DFT results

- SrMgSi(100) (Pnma), 3.9 Å film: r²SCAN mean distance to the nearest neighbour 2.887 Å, distance between the film's outermost nuclei 2.800 Å, shortest distance between two atoms 2.726 Å